Simulation summary

| formula | symmetry | system | theory | remark | result |
|---|---|---|---|---|---|
| Hf<sub>3</sub>ZrSe<sub>3</sub>Te<sub>5</sub> | P3m1 | Cl<sub>Te</sub> defect (site 1 of 5), 1 in every 20 substituted | HSE06+D3(BJ) | - | substitution energy E<sub>sub</sub> -0.9 eV |
| NaMnCl3 | R-3 | - | PBEsol+DMFT | - | largest screened d-shell local moment in the paramagnetic phase 4.880 Bohr magnetons; highest instantaneous on-site magnetic moment of the d electrons 4.892 Bohr magnetons |
| WMo<sub>2</sub>Cr | P4mm | - | PET-OMat-S (machine-learned potential) | - | bulk modulus K 252 GPa |
| Sc<sub>3</sub>PdGa<sub>2</sub> | P4/mmm | - | r²SCAN+D3(BJ) | - | V/N 18 Å³ per atom |
| Cu<sub>3</sub>NbS<sub>2</sub>Te<sub>2</sub> | Cmm2 | Nb<sub>i</sub><sup>0</sup> defect, 32-atom supercell | DFT-PBEsol | - | total magnetic moment per cell 1 Bohr magnetons; highest spin magnetic moment among all atomic sites 0.322 Bohr magnetons |
| RbTbS<sub>2</sub> | R-3m | - | DFT-PBEsol | - | computed largest eigenvalue gap in the neighborhood of the Fermi level 0.912 eV; computed E<sub>LUMO</sub> − E<sub>HOMO</sub> 0.202 eV |
| MoGeSi | P4/nmm | (100) surface plane, film 5.1 angstroms in thickness | DFT-PBEsol | - | work function Φ 4.6 eV |
| BeHg<sub>2</sub>PbS<sub>4</sub> | P-42m | - | sX-LDA | - | onset of the high-absorption region (α ≥ 10/μm) 2.051 eV; reflectivity R(λ = 589 nm) 29.86 %; n(589 nm) 3.299; optical extinction coefficient at a wavelength of 589 nm 0.576; n(193 nm) 1.791; optical extinction coefficient at a wavelength of 193 nm 1.436 |
| SbTeBr | P3m1 | isolated sheet, 2 layers thick | HSE12 | doubtful | ionization energy 6.8 eV |
| AuCu3Al2 | C2/c | neutral Al-on-Cu antisite (next to 6 Al, 2 Au and 4 Cu), 48-atom cell | DFT-PBEsol | - | D(E) averaged from about 0.4 eV below to about 0.4 eV above E<sub>F</sub> 0.233 states/eV per atom |
| CaAuGa | Imm2 | - | DFT-PBEsol | - | D(E) averaged from about 0.2 eV below to about 0.2 eV above E<sub>F</sub> 0.482 states/eV per atom |
| Cd<sub>4</sub>ZnHgS<sub>6</sub> | Cm | - | DFT (LDA) | - | harmonic average of the effective mass of holes over crystal directions 0.242 m0; E<sub>mix</sub> (ref. Cd<sub>2</sub>HgS<sub>3</sub> and Cd<sub>2</sub>ZnS<sub>3</sub>, both Imm2) 2.483 meV/atom |
| La3NiCu3 | C2/m | - | DFT-PBEsol | - | lowest optical phonon frequency at Γ (imaginary shown as negative) 35.03 1/cm |
| CsK<sub>3</sub>Hf<sub>4</sub>Te<sub>8</sub> | R3m | - | DFT (LDA) | doubtful: it includes the strain energy of another functional's geometry | E<sub>mix</sub> (ref. KHfTe<sub>2</sub> and CsHfTe<sub>2</sub>, both R3m) 9.154 meV/atom |
| SnTiO<sub>3</sub> | Pm | - | DFT-r2SCAN | - | cell parameter a 3.812 Å; b 3.812 Å; unit cell dimension c 4.548 Å |
| Co<sub>2</sub>Ge<sub>3</sub>O<sub>8</sub> | C2/m | (100) surface plane, film 9.5 angstroms in thickness | DFT-r2SCAN | - | total magnetic moment per atom 0.5 μB/atom |
| M'-YTaO4 | P2/c | Mo substituting for Ta, 1 in 4 | r²SCAN+D3(BJ)-ATM | doubtful: it includes the strain energy of another functional's geometry | substitution energy E<sub>sub</sub> 3.9 eV |
| BaMg2Si2 | I4/mmm | (100) surface, 6.9 Å film | DFT-PBEsol | - | specific surface energy 1.0 J/m^2 |
| Mn5Si3-type pentatitanium trisilicide | - | C<sub>Si</sub> defect, 1 in every 12 substituted | PET-MAD-S 1.6 (machine-learned potential) | - | substitution energy E<sub>sub</sub> 1.8 eV |
| VMo<sub>11</sub> | Immm | (001) surface plane, film 13.2 angstroms in thickness | DFT-r2SCAN | - | D(E) averaged from about 0.2 eV below to about 0.2 eV above E<sub>F</sub> 0.661 states/eV per atom |
| MnPd<sub>5</sub> | Amm2 | V<sub>Pd</sub><sup>0</sup> defect (site 1 of 3), 36-atom supercell, Pd-rich conditions | SCAN+rVV10 | doubtful: it includes the strain energy of another functional's geometry | defect formation enthalpy ΔH<sub>f</sub> 1.1 eV |
| CaScMg4Cu4 | P-1 | - | DFT-r2SCAN | - | V/N 20 Å³ per atom |
| YMnPdSi<sub>2</sub> | I-4m2 | - | DFT-PBEsol | without LO-TO splitting | ω<sub>max</sub>(Γ) 421 1/cm |
| K<sub>2</sub>MgGeSe<sub>4</sub> | I-42m | (100) surface plane, film 11.9 angstroms in thickness | SCAN | doubtful: it includes the strain energy of another functional's geometry | specific surface energy 0.3 J/m^2 |